compound	system	method	remark	Zr 3d5/2 chemical shift relative to Zr bonded to 3 N and 5 C in gaseous cyclopentadienyltris(dimethylamido)zirconium [eV]	initial-state part of the Zr 3d5/2 shift (relative to Zr bonded to 3 N and 5 C in gaseous ZrCp(NMe2)3) [eV]	final-state (screening) part of the Zr 3d5/2 shift (relative to Zr bonded to 3 N and 5 C in gaseous ZrCp(NMe2)3) [eV]
monoclinic ZrO2(-111) hydroxylated to 4.5 bridged OH groups/nm²	Zr atom (in C7H12NZr; bonded to H, N and 5 C, and to 2 O of the surface) of the adsorbed product of the step O-Zr(C5H5)(NMe2)2* → O-ZrH(C5H5)(NMe2)* + MeN=CH2 (earlier: ZrCp(NMe2)3 binds at O-H and loses NMe2 as HNMe2), coverage 0.75 per nm²	r²SCAN ΔSCF on r²SCAN+rVV10 geometries	not checked against measurements; the product may have lower forms; less sure for a transition metal in a compound	-0.03	0.85	-0.88